Simulation summary

HSE gives WV2B6 (#191) (remark: doubtful: it includes the strain energy of another functional's geometry) a formation energy of -0.56 eV/atom. optB88-vdW gives WMnFeAl (#216) a formation energy of -0.30 eV/atom. rMS-RPBEl predicts that Tl4SiGe3P4 (#8) has a formation energy of 0.19 eV/atom. GGA-PBEsol predicts that CsAgC2 (#123) has a formation energy of 0.43 eV/atom. DFT-LDA gives VCo (#221) a formation energy of -0.07 eV/atom. TPSS predicts that MgMoRuIr (#216) has a formation energy of -0.05 eV/atom. OFR2 predicts that ScRhCuSi (#216) has a formation energy of -0.58 eV/atom. rev-vdW-DF2 predicts that BaGeSi (#187) has a formation energy of -0.39 eV/atom. DFT-LDA predicts that KAsF4 (#5) (remark: doubtful: it includes the strain energy of another functional's geometry) has a formation energy of -2.58 eV/atom. SOGGA gives ZrSn2 (#63) a formation energy of -0.57 eV/atom. AM05 predicts that Sc2SbSe (#166) has a formation energy of -1.29 eV/atom. WC predicts that La6AsPSe4 (#12) (remark: doubtful: it includes the strain energy of another functional's geometry) has a formation energy of -1.94 eV/atom.